rhombohedral Ti6NbN7 [R-3m, #166] was studied in PET-MAD-S 1.6 (machine-learned potential), where its atomic volume equals 9.7 Å³ per atom. rhombohedral KLaO2 [R-3m, #166] (ε_biax = +3.6% in the (10-10) plane) was studied in HSE06@PBE, where its theoretical minimum vertical band gap equals 5.285 eV. trigonal Ge3S2Se [P-3m1, #164] was studied in GGA-PBEsol, where its minimum optical phonon frequency ω_min at the Γ point (imaginary modes negative) equals -85.87 cm-1. body-centered tetragonal zinc(II) oxide was studied in GGA-PBEsol (remark: doubtful), where its static dielectric constant κ equals 10.1. As measured, ZnO (wurtzite, P63mc) has a static permittivity of 8.5 (averaged). Within AM05, BaSrHf2O6 [P4/mmm] (+0.8% uniaxial strain along [100]) is found to have a theoretical minimum vertical band gap of 3.784 eV. Within LDA, monoclinic HfZrV2S8 [P2/m, #10] (spin-paired calculation) (remark: doubtful: it includes the strain energy of another functional's geometry) is found to have an energy relative to the solution obtained from ferromagnetic initial spins of -27.90 meV per V atom. Within rev-vdW-DF2, fluorite-type cobalt disilicide [Fm-3m, #225] (ε_biax = -0.8% in the (001) plane) is found to have a minimum optical phonon frequency ω_min at the Γ point (imaginary modes negative) of 321.5 cm-1. Within GGA-PBEsol, PbZn4SeTe4 [R3m] is found to have a formation energy of -0.35 eV/atom. Fe4CoPdNi2 [Amm2] (+4.5% biaxial strain in the (001) plane) was studied in GGA-PBE, where its magnetization M equals 1.83 μB per atom. Within GGA-PBE, monoclinic CrFe3P2 [Pm, #6] is found to have a magnetization M of 0.15 μB per atom. Within GGA-PBEsol, orthorhombic Ge7Sn [Amm2, #38] is found to have a ρ of 5.341 g cm⁻³, an average nearest-neighbor distance ⟨d_NN⟩ of 2.484 Å, a unit cell dimension a of 4.097 Å, a lattice parameter b of 8.198 Å, a c of 11.61 Å and a mean distance d_avg of the 4 nearest atoms from the Sn site of 2.586 Å. Within PBE+D3(BJ), monoclinic MoReS2Se2 [Cm, #8] (ε_biax = +1% in the (100) plane) is found to have a longest Se–X distance (X = first-shell neighbor) of 2.586 Å and a perpendicular strain ε_⊥ along the (100) normal of -0.778 %.